Q: What does rev-vdW-DF2 give for a cluster of 6 gold atoms on hydroxylated monoclinic HfO2(-111) with terminal and bridging OH densities of 2.3 and 2.3 per nm² (adsorbed without reacting with the surface) (remark: the same calculation in r2SCAN+rVV10 missed its lab check; rests on an intact structure that is metastable against reacting with the surface; the flat form isn't level)?
A: The flat-lying to heaped or upright conversion energy is 0.02 eV.

Q: What does HSE give for C_Si near the SiO2/4H-SiC polar-face interfaces (model 3) (4.1 Å into the amorphous SiO2 from interface 1, the Si face, (0001), of 4H-SiC against SiO2, at a site bonded to 4 O, Fermi level at the VBM of 4H-SiC, against graphite and Si) (remark: one site in one model; not checked against measurements)?
A: The E_f (q = +1) is 6.74 eV.

Q: What does r²SCAN give for a freestanding 2.92 nm (110) film of platinum dialuminide in Fm-3m (14-layer slab at 300 K, current in the [1-10] direction, from site projections within atomic spheres)?
A: The proportion of the total ballistic conductance G_bal on the Al and Pt atoms of plane 1 from the top is 7.1 %, the proportion of the total ballistic conductance G_bal on the Al and Pt atoms of plane 2 from the top is 6.9 %, the proportion of the total ballistic conductance G_bal on the Al and Pt atoms of plane 3 from the top is 6.8 %, the proportion of the total ballistic conductance G_bal on the Al and Pt atoms of plane 4 from the top is 7.1 %, the proportion of the total ballistic conductance G_bal on the Al and Pt atoms of plane 5 from the top is 7.4 % and the proportion of the total ballistic conductance G_bal on the Al and Pt atoms of plane 6 from the top is 7.3 %.

Q: What does r2SCAN with HSE06 band edges give for a substitutional Ag impurity at the Ta site in ferroelectric lithium tantalate (remark: less sure for a partly filled d or f shell; the carriers may be the host's own; a charge may not be stable; the host's gap is unsure)?
A: The charge-state transition level (4+/0) referenced to the VBM is 0.91 eV and the charge-state transition level (4+/0) under the CBM is 4.53 eV.